First-principles data

WC run on YGa6AlN8 (P-42m, no. 111) finished: E_form = -0.94 eV per atom
DFT-LDA run on MgMoIr2 (P4/mmm, no. 123) finished: E_form = -0.34 eV per atom
RPA@PBEsol run on Ru3AlNi2 (P3m1, no. 156) (remark: doubtful: it includes the strain energy of another functional's geometry) finished: E_form = -0.09 eV per atom
AM05 run on V2Ru3 (I4/mmm, no. 139) (remark: doubtful: it includes the strain energy of another functional's geometry) finished: E_form = -0.14 eV per atom
rVV10 run on Ti2MoTe6 (C2/m) finished: E_form = -0.41 eV per atom
HSE run on ZrZnSn (P63/mmc, no. 194) finished: E_form = -0.28 eV per atom
GGA-PBEsol run on Zn3Pt6CoNi2 (C2/m) finished: E_form = -0.31 eV per atom
HSE run on CuSiP2 (I-42d, no. 122) finished: E_form = -0.10 eV per atom